We ran WC on the Sbᵢ× defect in orthorhombic Ta₂Ir₂AlSb [#43] (24-site supercell, all Δμ = 0 relative to the elemental phases) (remark: doubtful: it includes the strain energy of another functional's geometry) and found that its defect formation energy is 2.99 eV.
When the Ag_In defect in monoclinic AuCu₃In [#15] (1/6 substitution) is calculated with PBEsol, the substitution energy is 0.38 eV.
We ran PBEsol on tetragonal Pt₅NiGeSi₂ (100) [#119] (d_slab = 5.8 Å) (remark: doubtful: the cell's symmetry or starting geometry may have kept it from a lower structure) and found that its surface energy is 1.67 J/m².
We ran r²SCAN on hexagonal PdZn₅ [#189] and found that its density of states within about 0.4 eV of the Fermi level is 0.239 states/eV per atom.